Calculated properties

Crystal & Symmetry & Method & Theoretical minimum direct band gap [eV] \\
\hline
CsGe2SiP3 & C2/m & HSE06 hybrid DFT & 1.87 \\